Calculated properties

Calculations on Si24C23N11H42 glass (2.406 g/cc) with r²SCAN with HSE06's shift (remark: a learned potential made the glass; this method failed a lab check: refractive index) yield a refractive index n at λ = 633 nm of 2.220.
With r²SCAN+rVV10, we obtain for 85TiO2-15ZrO2 glass (mol%) (remark: a learned potential made the glass) a mass density (ρ) of 4.223 g/cm3, an elastic modulus (E) of 124 GPa, an average coordination number of the cations of 5.88, a bond length averaged over all bonds of 1.983 Å and a formation energy of -3.35 eV per atom.
Calculations on As23Se57Te20 glass with r²SCAN with HSE06's shift (remark: a learned potential made the glass; this method failed a lab check: Tauc gap, between like materials) yield a theoretical E_Tauc of 1.19 eV.
With r²SCAN+rVV10, we obtain for 50Bi2O3-50La2O3 glass (mol%) (remark: a learned potential made the glass) a mass density (ρ) of 7.163 g/cm3, an elastic modulus (E) of 50.1 GPa, an average coordination number of the cations of 5.52, a bond length averaged over all bonds of 2.364 Å and a formation energy of -2.48 eV per atom.
Calculations on 76.5SiO2-10.5P2O5-9.9B2O3-3.1Y2O3 glass (mol%) with r²SCAN (remark: a learned potential made the glass) yield a low-frequency dielectric constant of 4.26.
Calculations on amorphous Si68Ca20B12 oxynitride with 8% N with r²SCAN+rVV10 (remark: a learned potential made the glass) yield a mass density (ρ) of 2.476 g/cm3, an elastic modulus (E) of 68.0 GPa, an average coordination number of the cations of 4.24, a bond length averaged over all bonds of 1.822 Å and a formation energy of -2.83 eV per atom.
Calculations on Si0.54B0.46O1.517N0.169 glass with r²SCAN (remark: a learned potential made the glass) yield a low-frequency dielectric constant of 3.89.
With r²SCAN, we obtain for amorphous La74Zr26 oxynitride with 15% N (remark: a learned potential made the glass) a low-frequency dielectric constant of 25.9.
With r²SCAN+D3, we obtain for Sb16Ge11.5Ga10S62.5 glass (remark: a learned potential made the glass) a formation energy of -0.371 eV per atom.
With a learned potential, we obtain for As24Sb13Ge11.5Se51.5 glass a mass density (ρ) of 4.531 g/cm3, an atomic density of 32.94 atoms/nm³ and a mean coordination number ⟨r⟩ of 2.652.
With a learned potential, we obtain for Si20Ga15S65 glass a mass density (ρ) of 2.095 g/cm3, an atomic density of 34.18 atoms/nm³ and a mean coordination number ⟨r⟩ of 2.803.
Calculations on 47.7Ta2O5-43.8GeO2-8.6Bi2O3 glass (mol%) with r²SCAN+rVV10 (remark: a learned potential made the glass) yield a mass density (ρ) of 6.920 g/cm3, an elastic modulus (E) of 82.8 GPa, an average coordination number of the cations of 5.33, a bond length averaged over all bonds of 1.967 Å and a formation energy of -2.55 eV per atom.
Calculations on amorphous Zr61Nb39 oxide with r²SCAN+rVV10 (remark: a learned potential made the glass) yield a mass density (ρ) of 5.200 g/cm3, an elastic modulus (E) of 118 GPa, an average coordination number of the cations of 6.27, a bond length averaged over all bonds of 2.081 Å and a formation energy of -3.33 eV per atom.
Calculations on 61.6SiO2-28Al2O3-10.4Y2O3 glass (mol%) with a learned potential yield a mass density (ρ) of 2.943 g/cm3, an atomic density of 75.05 atoms/nm³ and an average coordination number of the cations of 4.508.
With r²SCAN with HSE06's shift, we obtain for 67.5SiO2-16.6B2O3-15.9Al2O3 glass (mol%) (remark: a learned potential made the glass) a theoretical E_Tauc of 7.00 eV and a refractive index n at λ = 633 nm of 1.503.
With r²SCAN with HSE06's shift, we obtain for Sb37Si19As13Te31 glass (remark: a learned potential made the glass) a refractive index n at λ = 1550 nm of 4.853.
Calculations on amorphous As18Te57Se13S12 with r²SCAN with HSE06's shift (remark: a learned potential made the glass) yield a refractive index n at λ = 1550 nm of 4.323.
Calculations on amorphous Y35Si30B27Al8 oxide with r²SCAN (remark: a learned potential made the glass) yield a low-frequency dielectric constant of 9.98.
Calculations on SiO0.317N1.122 glass with r²SCAN with HSE06's shift (remark: a learned potential made the glass) yield a theoretical E_Tauc of 4.70 eV and a refractive index n at λ = 633 nm of 1.918.
Calculations on Ge24Te44S32 glass with r²SCAN+rVV10 (remark: a learned potential made the glass) yield a mass density (ρ) of 4.391 g/cm3, an elastic modulus (E) of 19.2 GPa, a mean coordination of 2.54, a bond length averaged over all bonds of 2.473 Å and a formation energy of -0.0959 eV per atom.
Calculations on Si0.54Al0.46O1.354N0.277 glass with r²SCAN+rVV10 (remark: a learned potential made the glass) yield a mass density (ρ) of 2.776 g/cm3, an elastic modulus (E) of 124 GPa, an average coordination number of the cations of 4.18, a bond length averaged over all bonds of 1.734 Å and a formation energy of -2.68 eV per atom.
With r²SCAN+rVV10, we obtain for Si63H37 glass (2.067 g/cc) (remark: a learned potential made the glass) an elastic modulus (E) of 74.6 GPa, a mean coordination of 3.99, a bond length averaged over all bonds of 2.327 Å, a formation energy of 0.197 eV per atom and a P of 3.8 GPa.
Calculations on amorphous Si50Al40B10 oxynitride with 32% N with r²SCAN (remark: a learned potential made the glass) yield a low-frequency dielectric constant of 6.46.
Calculations on 38.7SiO2-16.1B2O3-32.3CaO-12.9Al2O3 glass (mol%) with r²SCAN+rVV10 (remark: a learned potential made the glass) yield a mass density (ρ) of 2.561 g/cm3, an elastic modulus (E) of 67.5 GPa, an average coordination number of the cations of 4.36, a bond length averaged over all bonds of 1.891 Å and a formation energy of -3.04 eV per atom.